Computed values

GAM gives Ti3TeSe5 [P31m] (remark: doubtful: it includes the strain energy of another functional's geometry) a formation enthalpy of -0.57 eV/atom.

hybrid DFT (HSE06) predicts that AgAsSe2 [R3m] has a computed band gap Eg of 0.47 eV. As measured, AgAsSe2 (rocksalt (B1), Fm-3m) has a band gap of 0.9 eV.

DFT (LDA) predicts that SrTiIrGa [F-43m] has a formation enthalpy of -0.22 eV/atom.

PET-OMat-S (machine-learned potential) gives Cs2PbMnBr6 [P-3m1] (remark: without LO-TO splitting) a highest-frequency Γ mode without LO–TO splitting of 166 1/cm.